Q: What does RPBE//rev-vdW-DF2 give for the reaction CH3N* → CH2N* + H* on Si-terminated ZrSi2(021) (axes c < a < b)?
A: The ETS − EIS, with the adsorbed reactant as initial state is 1.01 eV.

Q: What does r2SCAN+rVV10//rev-vdW-DF2 give for Co(CH3)Cl* dissociation into CoCl* and CH3* on the Al/Co-terminated CoAl(110) surface (remark: the same calculation in rev-vdW-DF2 missed its lab check; the energy of spin polarization is rev-vdW-DF2's; may be too high, as its change with spin is borrowed; the slab's lower magnetic state isn't used)?
A: The ETS − EIS, with the adsorbed reactant as initial state is 0.33 eV.

Task: estimate the optB88-vdW//rev-vdW-DF2 result for the reaction Me-amd* → CH3CNCH3* + CH3N* on Si-terminated IrSi(011) (axes b < a < c) (Me-amd: N,N'-dimethylacetamidinate) (remark: the same calculation in rev-vdW-DF2 missed its lab check).
Answer: ETS − EIS, with the adsorbed reactant as initial state 1.08 eV

Q: What does rev-vdW-DF2 give for the reaction CH3OH* → CH3O* + H* on Mo(110) precovered with 2.3 (Cp) per nm² (1.75 nm² cell) (remark: this method missed its lab check on clean surfaces' barriers; the barrier may be too high, as the path starts above the reactants' lowest state)?
A: The ETS − EIS, with the adsorbed reactant as initial state is 0.40 eV and the reverse activation energy relative to the separately adsorbed products is 1.93 eV.